PBEsol ΔSCF on HSE06 geometries run on amorphous SiO2 capped with amorphous ZrO2, Zr atom (bonded to 7 O at 1.98 to 2.39 Å; 2.9 Å from the defect's centre; 0.9 Å into the amorphous ZrO2 from the interface) at an O vacancy (charge +1; spin moment 1 μB; 2.8 Å into the amorphous ZrO2 from the interface) in a stack (remark: atoms' shifts narrowly missed their lab check; one small model of the interface; includes a wider rearrangement of the stack; atoms move off their sites) finished: initial-state part of the Zr 3d shift (relative to the mean line inside the amorphous ZrO2 without the defect) = 0.01 eV, final-state (screening) part of the Zr 3d shift (relative to the mean line inside the amorphous ZrO2 without the defect) = -0.59 eV